Simulation summary

Crystal, Space group, Case, Method, Remark, Electron effective mass [electron masses]
Hf2AlLiO6, "Pmm2, #25", -, r²SCAN, -, 0.51
AuAgRb2Cs2P2, "C2, #5", +1.2% shear strain between [010] and [100], r²SCAN, -, 0.47
Al2CdO4, "P21/m, #11", -, GGA-PBEsol, -, 0.34
Cs4Pb4I3Cl9, Pm, +3% biaxial strain in the (100) plane, HSE, -, 0.83
PtHfS2Se2, "Cm, #8", -, r²SCAN+rVV10, -, 0.41
ordered W0.5Mo0.5O3, -, "free-standing 2D crystal, +0.8% biaxial strain in its plane", HSE, -, 0.60
Mg4KPAs2, "P4/mmm, #123", at 2 GPa, GGA-PBEsol, doubtful, 0.30
ZrSr2O2Se2, "I4/mmm, #139", -, DFT-LDA, doubtful, 0.49